Simulation summary

wurtzite Al₀.₇₅₀Yb₀.₂₅₀N, 180° domain wall, (112̄0) wall plane, armchair domain wall, single random-alloy snapshot (240 sites)
functional: r²SCAN+rVV10
monodomain lattice parameter a: 3.263 Å
single-domain lattice parameter c: 5.107 Å